First-principles data

formula	space group	case	theory	remark	result
monoclinic HfO2	P21/c	Os on Hf's site, charge +1, spin 3/2, about C1 symmetry, nucleus: Hf with 7 O at 2.04 to 2.21 Å, 3.19 Å from the atom with the most spin	PBEsol on HSE06 geometries	hardly checked against measurements for such a metal; the isotropic part lacks core polarization	isotropic hyperfine coupling constant of ¹⁷⁷Hf 12.0 MHz; ¹⁷⁷Hf anisotropic hyperfine parameter b (A∥ = a + 2b) 0.83 MHz
supported Zn3 cluster on low-cristobalite SiO₂(101) covered with OSiMe3 at 2.4 groups/nm² and OH at 2.4 groups/nm²	-	minimum-energy piled-up or vertical arrangement	r²SCAN+rVV10	an atom lies within the surface	closest Zn···Zn contact within the cluster 2.70 Å; d_min(H_surf) 2.84 Å; qB(cluster) 0.10 e; cluster net spin magnetic moment from Hirshfeld analysis 0.0 μB; cluster adhesion energy referenced to the unrelaxed gas-phase cluster in its supported shape (positive means bound) 0.52 eV